First-principles data

Pb3CdS2Se2 (R3m), -4.5% uniaxial strain along [11-20] / hybrid DFT (HSE06) / mean transverse normal strain: 2.786 %
Ca2Cu2PAs (P-6m2, #187), -0.8% [1-100] uniaxial strain / DFT (r2SCAN) / mean transverse normal strain: 0.202 %
Co3Si (P63/mmc, #194), -2.4% [0001] uniaxial strain / DFT (r2SCAN) / mean transverse normal strain: 0.608 %
CaCd2Zn2Te5 (R3m, #160), +1.5% [0001] uniaxial strain / hybrid DFT (HSE06) / mean transverse normal strain: -0.433 %
InGa2Al2As5 (I-4m2, #119), +1.5% [110] uniaxial strain / hybrid DFT (HSE06) / mean transverse normal strain: -0.465 %
Ta2Si3C5 (P3m1, #156), -0.75% [0001] uniaxial strain / DFT (r2SCAN) / mean transverse normal strain: 0.151 %
HfTiSe2Te2 (P-3m1, #164), +0.5% [11-20] uniaxial strain / r2SCAN+D3(BJ) / mean transverse normal strain: -0.099 %
WMn2Pt (P4/mmm), -0.8% uniaxial strain along [110] / DFT (PBEsol) / mean transverse normal strain: 0.215 %
TiAl3-type Pd3In (I4/mmm, #139), +1.5% [110] uniaxial strain / DFT (r2SCAN) / mean transverse normal strain: -0.570 %
Sn3SeS5 (R3), -2.25% uniaxial strain along [11-20] / r2SCAN+D3(BJ) / mean transverse normal strain: 0.608 %
MgCa2F6 (P-31m, #162), -1.5% [0001] uniaxial strain / DFT (r2SCAN) / mean transverse normal strain: 0.438 %
GeSi2 (I-4m2, #119), -1.2% [001] uniaxial strain / DFT (r2SCAN) / mean transverse normal strain: 0.325 %